formula & system & method & remark & Ir 4f7/2 binding energy (referenced to the Fermi level, calibrated to one measured line) [eV] & Ir 4f7/2 chemical shift referenced to the substrate's own Ir 4f7/2 line [eV] & initial-state component of the Ir 4f7/2 binding energy shift with respect to the substrate line [eV] & ΔBE_final(Ir 4f7/2) vs. substrate peak [eV] \\
\hline
(111) surface of iridium with 25% of its fcc hollows occupied by oxygen in a 2×2 superstructure & surface Ir atom (bonded to 9 Ir, and to Cl of the adsorbate; 1.2 Å below the adsorbate-free surface's top heavy atom; one of 2 alike) beside intact adsorbed WCl5, adsorbed at an areal density of 0.98/nm² & r²SCAN ΔSCF on r²SCAN+rVV10 geometries & its lab check passed, but had no case like this; a bond of the surface opens & 60.46 & -0.35 & -0.40 & 0.05 \\